Computed values

Crystal; Space group; System; Functional; γ_surf [J m⁻²]
NaAlSiO4; P213; (110) surface; r2SCAN+rVV10; 1.38
Sr3Nb2O8; R-3m, no. 166; (10-11) surface; r²SCAN; 0.63
Y3Ni2Ga9; Immm, no. 71; (0 0 1) surface, spin-restricted; r²SCAN; 1.28
Ta3B2; P4/mbm, no. 127; (1 0 1) surface; GGA-PBEsol; 3.83
PbInO2; R-3m; (01-18) surface; DFT-LDA; 0.68
Th4Ru7Sb6; Im-3m; (110) surface; r2SCAN+rVV10; 1.72
CrB-type niobium monoboride; Cmcm, no. 63; (0 1 0) surface; r2SCAN+rVV10; 3.77
Ca2ZrO4; Pbam; (130) surface; r²SCAN; 1.26